First-principles data

r2SCAN+U gives MnCmO4 in I41/amd a minimum manganese–oxygen bond distance d_min of 1.69 Å and a nearest-neighbour distance d(Cm–O) of 2.38 Å.